First-principles data

- bare Pt(111) substrate, ordered monolayer of the phosphonic acid C4H11O3P (R-PO(OH)2 → RPO3H* + ½ H2, R = butyl), molecular coverage 3.75 nm⁻², 1 per periodic cell: rev-vdW-DF2 total number of gauche linkages in the tails 0 per cell, ⟨N_bonds⟩ (molecule–surface) 2 per molecule, average adsorbate–substrate bond length d(O–Pt) 2.17 angstrom
- adsorbate-free TiC(100), ordered monolayer of the thiol C10H5F17S (R-SH → RS* + ½ H2, R = 1H,1H,2H,2H-perfluorodecyl), molecular coverage 3.57 nm⁻², 2 per periodic cell: rev-vdW-DF2 total number of gauche linkages in the tails 0 per cell, ⟨N_bonds⟩ (molecule–surface) 3 per molecule, average adsorbate–substrate bond length d(S–C) 1.82 angstrom, average adsorbate–substrate bond length d(S–Ti) 2.59 angstrom